formula; symmetry; measured; theory; bulk modulus B [GPa]
tetragonal hafnium(IV) oxide (HfO2); No. 137; HfO2 (PbCl2 type, Pnma): bulk modulus 340 GPa; optB88-vdW; 186
Hg6S4SeTe; P3m1; -; MACE-MPA-0 (machine-learned potential); 42